compound	system	functional	remark	log₁₀ A (pre-exponential factor A in s⁻¹, with zero-point correction, 25 °C)	log₁₀ A (pre-exponential factor A in s⁻¹, with zero-point correction, 400 °C)	log₁₀ A (pre-exponential factor A in s⁻¹, with zero-point correction, 900 °C)
a-Y2O3	reaction Y-O + H2 → Y-H + H-O of one molecule with one Y-O bond, at a 2.28 Å bond chosen for low product energy, attacked Y: 6 O, leaving O: 4 Y at 89°, 100° and 134° to the bond	transition-state theory on r²SCAN+rVV10	not checked against measurements; a learned potential made the glass; other bonds change too; the attacked bond doesn't fully break; no tunnelling or back reaction	13.6	13.0	12.7